{"formula": "Hf6MoW2Pd3", "sg": "Cmmm", "xc": "DFT (r2SCAN)", "mean distance from W to its 8 nearest neighbours [Å]": 2.839}
{"formula": "Ta3W3Li4", "sg": "#38", "xc": "DFT (r2SCAN)", "mean distance from W to its 8 nearest neighbours [Å]": 2.786}